Calculated properties

low-density amorphous InGaZnO4 (5.53 g/cm³), O atom (bonded to 2 In, 1 Ga and 1 Zn; 3.23 Å from the defect) at an O vacancy holding one H (charge +1; as H on metal; the missing O was bonded to 3 Ga and 1 Zn; nearest metals Ga at 2.1 Å, Zn at 2.2 Å, Ga at 2.4 Å, Ga at 2.5 Å and Ga at 3.1 Å)
functional: DFT (r2SCAN)
remark: not checked against measurements; a learned potential made the glass; the structure isn't a minimum in HSE06; without the cell's charged background, about 0.2 eV higher per unit of positive charge; with the core hole its sign may differ
initial-state O 1s core-level shift (CLS) from the mean O binding energy in the defect-free film: 0.44 eV
O 1s binding energy shift without final-state effects, relative to the same atom in the absence of the defect: 0.26 eV

amorphous Ga-Zn oxide (Ga:Zn = 1:2), O atom (bonded to 4 Zn; 3.19 Å from the defect) at an O vacancy holding two H (charge +2; as one H on metal and a hydroxyl; the missing O was bonded to 1 Ga and 3 Zn; nearest metals Ga at 1.9 Å, Zn at 1.9 Å, Zn at 2.1 Å, Zn at 2.8 Å and Zn at 3.3 Å)
functional: DFT (r2SCAN)
remark: not checked against measurements; a learned potential made the glass; without the cell's charged background, about 0.2 eV higher per unit of positive charge; with the core hole its sign may differ
initial-state O 1s core-level shift (CLS) from the mean O binding energy in the defect-free film: -0.11 eV
O 1s binding energy shift without final-state effects, relative to the same atom in the absence of the defect: 0.07 eV

amorphous In-Ga-Zn oxide (In:Ga:Zn = 1:1:4), O atom (bonded to 1 Ga and 3 Zn; to 1 Ga and 2 Zn without the defect; 3.07 Å from the defect) at an O vacancy (charge 0; the missing O was bonded to 1 In, 1 Ga and 1 Zn; nearest metals Ga at 1.4 Å, Zn at 1.5 Å, In at 2.8 Å, Ga at 3.3 Å and Zn at 3.5 Å)
functional: DFT (r2SCAN)
remark: not checked against measurements; a learned potential made the glass; with the core hole its sign may differ
initial-state O 1s core-level shift (CLS) from the mean O binding energy in the defect-free film: 0.25 eV
O 1s binding energy shift without final-state effects, relative to the same atom in the absence of the defect: 0.33 eV

non-crystalline In–Ga–Zn oxide with [In]:[Ga]:[Zn] = 1:2:1, O atom (bonded to 2 Ga and 1 Zn; 2.54 Å from the defect) at an O vacancy holding one H (charge +1; as H on metal; the missing O was bonded to 3 Ga; nearest metals Ga at 1.9 Å, Ga at 2.3 Å, Ga at 2.3 Å, Zn at 2.5 Å and Ga at 3.4 Å)
functional: DFT (r2SCAN)
remark: not checked against measurements; a learned potential made the glass; without the cell's charged background, about 0.2 eV higher per unit of positive charge; with the core hole its sign may differ
initial-state O 1s core-level shift (CLS) from the mean O binding energy in the defect-free film: 0.35 eV
O 1s binding energy shift without final-state effects, relative to the same atom in the absence of the defect: 0.24 eV

non-crystalline In–Ga–Zn oxide with [In]:[Ga]:[Zn] = 4:2:3, O atom (bonded to 2 In, 1 Ga and 1 Zn; 3.85 Å from the defect) at interstitial H (charge -1; as H on metal; nearest metals In at 1.9 Å, In at 1.9 Å, Zn at 3.5 Å, Zn at 3.5 Å and In at 3.6 Å)
functional: DFT (r2SCAN)
remark: not checked against measurements; a learned potential made the glass; usually not the lowest form at this charge; includes a lasting rearrangement of the glass; without the cell's charged background, about 0.2 eV higher per unit of positive charge; with the core hole its sign may differ
initial-state O 1s core-level shift (CLS) from the mean O binding energy in the defect-free film: -0.41 eV
O 1s binding energy shift without final-state effects, relative to the same atom in the absence of the defect: -0.19 eV

amorphous indium-gallium oxide (3:1 In:Ga), O atom (bonded to 2 In and 1 Ga; to 2 In and 2 Ga without the defect; 2.48 Å from the defect) at an O vacancy holding one H (charge -1; as H on metal; the missing O was bonded to 2 In and 1 Ga; nearest metals In at 2.0 Å, In at 2.0 Å, In at 3.4 Å, In at 3.4 Å and In at 3.5 Å)
functional: DFT (r2SCAN)
remark: not checked against measurements; a learned potential made the glass; metals trap two of the electrons, and in HSE06 such forms are almost never as stable as charge +1; without the cell's charged background, about 0.2 eV higher per unit of positive charge; with the core hole its sign may differ
initial-state O 1s core-level shift (CLS) from the mean O binding energy in the defect-free film: -0.24 eV
O 1s binding energy shift without final-state effects, relative to the same atom in the absence of the defect: -0.66 eV

amorphous In-Zn oxide (In:Zn = 1:1), O atom (bonded to 3 In and 1 Zn; 2.72 Å from the defect) at interstitial H (charge +1; as a hydroxyl; nearest metals In at 2.3 Å, Zn at 2.5 Å, In at 2.6 Å, In at 2.6 Å and In at 2.9 Å)
functional: DFT (r2SCAN)
remark: not checked against measurements; a learned potential made the glass; without the cell's charged background, about 0.2 eV higher per unit of positive charge; with the core hole its sign may differ
initial-state O 1s core-level shift (CLS) from the mean O binding energy in the defect-free film: 0.02 eV
O 1s binding energy shift without final-state effects, relative to the same atom in the absence of the defect: 0.01 eV

amorphous indium-gallium oxide (1:1 In:Ga), O atom (bonded to 1 In and 3 Ga; 2.39 Å from the defect) at an O vacancy holding one H (charge +1; as H on metal; the missing O was bonded to 2 In and 2 Ga; nearest metals In at 2.2 Å, Ga at 2.4 Å, Ga at 2.4 Å, In at 2.8 Å and Ga at 3.4 Å)
functional: DFT (r2SCAN)
remark: not checked against measurements; a learned potential made the glass; without the cell's charged background, about 0.2 eV higher per unit of positive charge; with the core hole its sign may differ
initial-state O 1s core-level shift (CLS) from the mean O binding energy in the defect-free film: 0.04 eV
O 1s binding energy shift without final-state effects, relative to the same atom in the absence of the defect: -0.05 eV

non-crystalline In–Ga–Zn oxide with [In]:[Ga]:[Zn] = 4:1:1, O atom (bonded to 3 In; 3.25 Å from the defect) at an O vacancy holding one H (charge -1; as H on metal; the missing O was bonded to 4 In; nearest metals Ga at 1.7 Å, In at 1.7 Å, In at 1.8 Å, In at 3.2 Å and Zn at 3.6 Å)
functional: DFT (r2SCAN)
remark: not checked against measurements; a learned potential made the glass; it may ionize in a larger cell; metals trap two of the electrons, and in HSE06 such forms are almost never as stable as charge +1; without the cell's charged background, about 0.2 eV higher per unit of positive charge; with the core hole its sign may differ
initial-state O 1s core-level shift (CLS) from the mean O binding energy in the defect-free film: -0.47 eV
O 1s binding energy shift without final-state effects, relative to the same atom in the absence of the defect: -0.07 eV

amorphous In-Ga-Zn oxide (In:Ga:Zn = 2:1:3), O atom (bonded to 3 In and 1 Zn; 3.59 Å from the defect) at interstitial H (charge -1; as H on metal; nearest metals Ga at 1.6 Å, Ga at 2.0 Å, Zn at 2.6 Å, Zn at 3.1 Å and In at 3.3 Å)
functional: DFT (r2SCAN)
remark: not checked against measurements; a learned potential made the glass; usually not the lowest form at this charge; without the cell's charged background, about 0.2 eV higher per unit of positive charge; with the core hole its sign may differ
initial-state O 1s core-level shift (CLS) from the mean O binding energy in the defect-free film: -0.22 eV
O 1s binding energy shift without final-state effects, relative to the same atom in the absence of the defect: -0.04 eV

amorphous In-Ga-Zn oxide (In:Ga:Zn = 1:1:2), O atom (bonded to 2 In and 1 Ga; 3.30 Å from the defect) at an O vacancy holding one H (charge +1; as H on metal; the missing O was bonded to 1 In and 3 Zn; nearest metals Zn at 1.8 Å, In at 2.1 Å, Zn at 2.3 Å, Zn at 2.5 Å and Zn at 3.6 Å)
functional: DFT (r2SCAN)
remark: not checked against measurements; a learned potential made the glass; without the cell's charged background, about 0.2 eV higher per unit of positive charge; with the core hole its sign may differ
initial-state O 1s core-level shift (CLS) from the mean O binding energy in the defect-free film: 0.02 eV
O 1s binding energy shift without final-state effects, relative to the same atom in the absence of the defect: 0.10 eV

amorphous indium-gallium oxide (2:1 In:Ga), O atom (bonded to 3 In; 3.98 Å from the defect) at interstitial H (charge +1; as a hydroxyl; nearest metals Ga at 2.5 Å, Ga at 2.6 Å, Ga at 2.6 Å, In at 2.8 Å and In at 2.9 Å)
functional: DFT (r2SCAN)
remark: not checked against measurements; a learned potential made the glass; without the cell's charged background, about 0.2 eV higher per unit of positive charge; with the core hole its sign may differ
initial-state O 1s core-level shift (CLS) from the mean O binding energy in the defect-free film: -0.33 eV
O 1s binding energy shift without final-state effects, relative to the same atom in the absence of the defect: -0.18 eV

amorphous In-Ga-Zn oxide (In:Ga:Zn = 10:1:1), O atom (bonded to 3 In; 3.31 Å from the defect) at an O vacancy (charge +2; the missing O was bonded to 4 In; nearest metals In at 2.2 Å, In at 2.5 Å, In at 2.6 Å, In at 2.6 Å and In at 3.7 Å)
functional: DFT (r2SCAN)
remark: not checked against measurements; a learned potential made the glass; without the cell's charged background, about 0.2 eV higher per unit of positive charge; with the core hole its sign may differ
initial-state O 1s core-level shift (CLS) from the mean O binding energy in the defect-free film: -0.04 eV
O 1s binding energy shift without final-state effects, relative to the same atom in the absence of the defect: -0.02 eV

non-crystalline In–Ga–Zn oxide with [In]:[Ga]:[Zn] = 2:1:2, O atom (bonded to 1 Ga and 3 Zn; 3.11 Å from the defect) at interstitial H (charge +1; as a hydroxyl; nearest metals Ga at 2.4 Å, In at 2.4 Å, In at 2.7 Å, Zn at 2.8 Å and Zn at 3.0 Å)
functional: DFT (r2SCAN)
remark: not checked against measurements; a learned potential made the glass; without the cell's charged background, about 0.2 eV higher per unit of positive charge; with the core hole its sign may differ
initial-state O 1s core-level shift (CLS) from the mean O binding energy in the defect-free film: 0.62 eV
O 1s binding energy shift without final-state effects, relative to the same atom in the absence of the defect: 0.56 eV

amorphous form of Ga2O3, O atom (bonded to 3 Ga; 2.79 Å from the defect) at interstitial H (charge +1; as a hydroxyl; nearest metals Ga at 2.3 Å, Ga at 2.6 Å, Ga at 2.7 Å, Ga at 2.8 Å and Ga at 2.9 Å)
functional: DFT (r2SCAN)
remark: not checked against measurements; a learned potential made the glass; includes a lasting rearrangement of the glass; without the cell's charged background, about 0.2 eV higher per unit of positive charge; with the core hole its sign may differ
initial-state O 1s core-level shift (CLS) from the mean O binding energy in the defect-free film: 0.18 eV
O 1s binding energy shift without final-state effects, relative to the same atom in the absence of the defect: 0.10 eV

amorphous In-Ga-Zn oxide (In:Ga:Zn = 5:1:6), O atom (bonded to 4 In; 3.07 Å from the defect) at interstitial H (charge -1; as a hydroxyl; nearest metals In at 2.2 Å, Zn at 2.4 Å, Zn at 2.5 Å, In at 2.5 Å and In at 2.9 Å)
functional: DFT (r2SCAN)
remark: not checked against measurements; a learned potential made the glass; metals trap two of the electrons, and in HSE06 such forms are almost never as stable as charge +1; includes a lasting rearrangement of the glass; without the cell's charged background, about 0.2 eV higher per unit of positive charge; with the core hole its sign may differ
initial-state O 1s core-level shift (CLS) from the mean O binding energy in the defect-free film: 0.07 eV
O 1s binding energy shift without final-state effects, relative to the same atom in the absence of the defect: -0.05 eV

non-crystalline In–Ga–Zn oxide with [In]:[Ga]:[Zn] = 3:1:2, O atom (bonded to 1 In and 2 Ga; to 1 In and 3 Ga without the defect; 2.33 Å from the defect) at an O vacancy holding one H (charge -1; as H on metal; the missing O was bonded to 2 In and 1 Ga; nearest metals In at 2.0 Å, In at 2.3 Å, Ga at 2.4 Å, Ga at 3.0 Å and Zn at 3.5 Å)
functional: DFT (r2SCAN)
remark: not checked against measurements; a learned potential made the glass; metals trap two of the electrons, and in HSE06 such forms are almost never as stable as charge +1; without the cell's charged background, about 0.2 eV higher per unit of positive charge; with the core hole its sign may differ
initial-state O 1s core-level shift (CLS) from the mean O binding energy in the defect-free film: -0.25 eV
O 1s binding energy shift without final-state effects, relative to the same atom in the absence of the defect: 0.09 eV

amorphous gallium-zinc oxide (1:1 Ga:Zn), interstitial H (charge -1)
functional: DFT (r2SCAN)
remark: not checked against measurements; a learned potential made the glass; without the cell's charged background, about 0.2 eV higher per unit of positive charge; with the core hole its sign may differ; some sites include a lasting rearrangement of the glass; most sites probably have a lower form
initial-state O 1s binding energy shift (averaged over O atoms within 4 Å of the defect, relative to the same atoms in the defect-free structure, mean of 8 sites): -0.10 eV
initial-state O 1s core-electron binding energy shift (ΔCEBE) from the same atoms in the defect-free host, averaged over O within 4 Å of the defect, minimum of 8 sites sampled: -0.19 eV
initial-state O 1s core-level shift (CLS) in binding energy, averaged over O within a 4 Å radius of the defect versus the same atoms in the pristine host, highest among 8 defect sites: -0.02 eV

non-crystalline In–Ga–Zn oxide with [In]:[Ga]:[Zn] = 3:1:1, O atom (bonded to 2 In and 2 Zn; 2.65 Å from the defect) at an O vacancy (charge 0; the missing O was bonded to 2 In and 1 Zn; nearest metals In at 1.7 Å, Zn at 1.8 Å, In at 1.9 Å, In at 3.3 Å and Zn at 3.3 Å)
functional: DFT (r2SCAN)
remark: not checked against measurements; a learned potential made the glass; it may ionize in a larger cell; includes a lasting rearrangement of the glass; with the core hole its sign may differ
initial-state O 1s core-level shift (CLS) from the mean O binding energy in the defect-free film: -0.06 eV
O 1s binding energy shift without final-state effects, relative to the same atom in the absence of the defect: 0.08 eV

non-crystalline In–Ga–Zn oxide with [In]:[Ga]:[Zn] = 2:1:1, O atom (bonded to 2 In and 1 Ga; 3.09 Å from the defect) at an O vacancy (charge +2; the missing O was bonded to 2 In and 2 Ga; nearest metals In at 2.2 Å, In at 2.5 Å, Ga at 2.5 Å, Ga at 2.6 Å and In at 3.0 Å)
functional: DFT (r2SCAN)
remark: not checked against measurements; a learned potential made the glass; includes a lasting rearrangement of the glass; without the cell's charged background, about 0.2 eV higher per unit of positive charge; with the core hole its sign may differ
initial-state O 1s core-level shift (CLS) from the mean O binding energy in the defect-free film: 0.27 eV
O 1s binding energy shift without final-state effects, relative to the same atom in the absence of the defect: 0.18 eV

amorphous indium-gallium oxide (1:2 In:Ga), O atom (bonded to 2 In and 1 Ga; 3.13 Å from the defect) at interstitial H (charge -1; as a hydroxyl; nearest metals Ga at 2.4 Å, In at 2.5 Å, In at 2.8 Å, Ga at 2.9 Å and Ga at 3.0 Å)
functional: DFT (r2SCAN)
remark: not checked against measurements; a learned potential made the glass; it may ionize in a larger cell; metals trap two of the electrons, and in HSE06 such forms are almost never as stable as charge +1; without the cell's charged background, about 0.2 eV higher per unit of positive charge; with the core hole its sign may differ
initial-state O 1s core-level shift (CLS) from the mean O binding energy in the defect-free film: -0.32 eV
O 1s binding energy shift without final-state effects, relative to the same atom in the absence of the defect: -0.40 eV

non-crystalline In–Ga–Zn oxide with [In]:[Ga]:[Zn] = 1:3:6, O atom (bonded to 2 Ga and 2 Zn; 2.60 Å from the defect) at an O vacancy holding two H (charge +2; as one H on metal and a hydroxyl; the missing O was bonded to 1 Ga and 3 Zn; nearest metals Ga at 1.7 Å, Zn at 2.0 Å, Zn at 2.1 Å, Zn at 2.4 Å and Ga at 3.3 Å)
functional: DFT (r2SCAN)
remark: not checked against measurements; a learned potential made the glass; includes a lasting rearrangement of the glass; without the cell's charged background, about 0.2 eV higher per unit of positive charge; with the core hole its sign may differ
initial-state O 1s core-level shift (CLS) from the mean O binding energy in the defect-free film: 0.31 eV
O 1s binding energy shift without final-state effects, relative to the same atom in the absence of the defect: 0.07 eV

non-crystalline In–Ga–Zn oxide with [In]:[Ga]:[Zn] = 3:2:1, O atom (bonded to 1 In, 2 Ga and 1 Zn; 1.85 Å from the defect) at interstitial H (charge -1; as a hydroxyl; nearest metals Zn at 2.3 Å, Ga at 2.5 Å, In at 2.7 Å, In at 2.7 Å and In at 2.7 Å)
functional: DFT (r2SCAN)
remark: not checked against measurements; a learned potential made the glass; it may ionize in a larger cell; metals trap two of the electrons, and in HSE06 such forms are almost never as stable as charge +1; includes a lasting rearrangement of the glass; without the cell's charged background, about 0.2 eV higher per unit of positive charge; with the core hole its sign may differ
initial-state O 1s core-level shift (CLS) from the mean O binding energy in the defect-free film: 0.08 eV
O 1s binding energy shift without final-state effects, relative to the same atom in the absence of the defect: -0.06 eV